Simulation summary

ωB97X-D3(BJ) gives the product complex of the gas-phase protolysis WH2Cp2 + CH3SH → WH2(CH3S)Cp + CpH (in the singlet electronic state) a W-C distance (bond that the reaction breaks) of 2.22 Å, a W-C Mayer bond order (bond that the reaction breaks) of 2.41, a H-S distance (bond that the reaction breaks) of 4.22 Å, a H-S Mayer bond order (bond that the reaction breaks) of 0.00, a W-S distance (bond that the reaction forms) of 2.46 Å and a W-S Mayer bond order (bond that the reaction forms) of 1.02.
ωB97X-D3(BJ) gives the gas-phase proton-transfer reaction W(CH₃)₆ + HBr → W(CH₃)₅Br + CH₄ a W-C distance (reacting bond in the first reactant) of 2.13 Å, a W-C Mayer bond order (reacting bond in the first reactant) of 1.09, a Hirshfeld charge on the W in the first reactant of 0.64 e, a H-Br distance (reacting bond in the second reactant) of 1.42 Å and a H-Br Mayer bond order (reacting bond in the second reactant) of 0.99.
ωB97X-D3(BJ) predicts that the gas-phase protolysis W(CH3)5Cl + HCl → W(CH3)4Cl2 + CH4 has a W-C distance (reacting bond in the first reactant) of 2.12 Å, a W-C Mayer bond order (reacting bond in the first reactant) of 1.10, a Hirshfeld charge on the W in the first reactant of 0.63 e, a H-Cl distance (reacting bond in the second reactant) of 1.28 Å and a H-Cl Mayer bond order (reacting bond in the second reactant) of 0.99.
ωB97X-D3(BJ) gives the product complex of the gas-phase ligand exchange W(CH3)6 + AlH3 → WH(CH3)5 + AlH2(CH3) (singlet) a W-C distance (bond that the reaction breaks) of 4.20 Å, a W-C Mayer bond order (bond that the reaction breaks) of 0.00, a Al-H distance (bond that the reaction breaks) of 1.72 Å, a Al-H Mayer bond order (bond that the reaction breaks) of 0.38, a W-H distance (bond that the reaction forms) of 1.83 Å and a W-H Mayer bond order (bond that the reaction forms) of 0.53.